Simulation summary

compound	symmetry	system	theory	remark	unpaired electrons (charge +2)	unpaired electrons (charge +1)	unpaired electrons (charge 0)	unpaired electrons (charge -1)	local moment on the Co atom (charge +2, in its PAW sphere) [μB]	local moment on the Co atom (charge +1, in its PAW sphere) [μB]
InAl$_{3}$As$_{4}$	P$\bar{4}$3m	interstitial Co (Co$_{i}$), alloy with an ordered atomic arrangement	DFT (r2SCAN)	a lower state may be missing	3	2	1	0.0	2.21	1.82